When HCOO adsorbed on Rh(111) precovered with 1.3 acac per nm² (1.57 nm² cell, acac: acetylacetonate) is calculated with rev-vdW-DF2, the smallest bond length between O of the adsorbate and Rh of the surface is 2.09 Å, the maximum O-C bond length within the adsorbate is 1.27 Å and the length of the C–H bond in the adsorbed state is 1.11 Å.